Calculated properties

Crystal, Space group, Case, Theory, Remark, Result, measured
elemental silicon-XII, -, (0001) in-plane biaxial strain of -0.5%, spline MEAM (force field), doubtful: this method may have relaxed the cell to another structure than the given one, "ΔE vs. the undeformed cell 1.038 meV per atom; average in-plane normal stress (+ tensile, − compressive) -1.932 GPa", -
In2GaNAs2, P3m1, at 4.5 GPa, DFT-LDA, -, cell volume per atom 20.4 Å³ per atom, -
WCoSi4, P4/mmm, -, DFT (PBEsol), -, cell volume per atom 13.9 Å³ per atom, -
HfZr4C2N3, Cm, (001) in-plane biaxial strain of -2.4%, PET-MAD-S 1.6 (machine-learned potential), -, cell volume per atom 12.0 Å³ per atom, -
SiP, C2/m, -, rVV10, -, ΔHf -0.14 eV/atom, SiP (Cmc21): formation enthalpy -15 kcal/mol
Pb2TiSnO6, Pmm2, -, MACE-MPA-0 (machine-learned potential), -, min. optical phonon freq. at Γ (imag. as negative) -40.85 cm-1, -
WMoO6, P21/m, uniaxial [001] strain of +1.5%, DFT (PBE), -, longest O–X distance (X = first-shell neighbor) 1.915 Å; avg. transverse strain εT -0.317 %, -
Be2BiI, P3m1, -, PBE+D3(BJ), -, ρ 5.842 g/cm³; average nearest-neighbour interatomic distance 2.461 Å; lattice parameter along the a axis 4.121 Å; lattice parameter c 6.839 Å; mean distance between the bismuth site and the 4 closest atoms 2.405 Å, -
lead zirconate titanate 50/50, Pmm2, (010) in-plane biaxial strain of -1%, DFT (PBE), -, cell volume per atom 14.1 Å³ per atom, -
BiSbI6, -, "atomically thin sheet, biaxial in-plane strain ε = -0.8%", WC, -, electron affinity (EA) 3.86 eV, -
Pt, Fm-3m, -, DFT (PBE), -, elastic stiffness constant C44 62.22 GPa, "C44 76.5 GPa (single crystal, 300 K)"
Tl3AsSe2S, Cm, -, rSCAN, -, cell volume per atom 29.4 Å³ per atom, -
Li12CrMoN8, P-4m2, -, DFT (PBEsol), -, cell volume per atom 9.4 Å³ per atom, -
RuNi2Si6, I4/mmm, -, r²SCAN+rVV10, -, calculated band gap 0.00 eV, -
NiCuAl3, P3m1, -, PET-OMat-S (machine-learned potential), -, min. optical phonon freq. at Γ (imag. as negative) 159.7 cm-1, -
Cu2GaScO4, P-3m1, -, GW (G0W0 from PBE), -, calculated band gap 2.21 eV, -